Simulation summary

According to r²SCAN, InGa3Al3Sb7 (space group R3m, rhombohedral) has a CBM effective mass of 0.06 m_e.

According to TASK, Sr3As2 (space group Fdd2, orthorhombic) has a CBM effective mass of 0.35 m_e.